Computed values

clean W(110) vs. a-Si3N4, σ(NH2) = 4.3 nm⁻², σ(NH) = 4.3 nm⁻², initial uptake of triethylaluminium with no inhibitor, under 10 Pa of precursor / transition-state theory on rev-vdW-DF2//r2SCAN+rVV10 (no better than guessing on published processes) (remark: this method missed its lab check on sticking probabilities; first steps on ideal surfaces, not a film's selectivity; one patch of a glass that a learned potential made; the slab has a lower form; this approach missed its lab check on selectivity; uptake on W(110) may be too high) / log10 of the uptake selectivity for W(110) over Si3N4 (ratio of rates) at 150 °C 0.1 / log10 of the uptake selectivity for W(110) over Si3N4 (ratio of rates) at 250 °C 0.9 / log10 of the uptake selectivity for W(110) over Si3N4 (ratio of rates) at 350 °C 1.8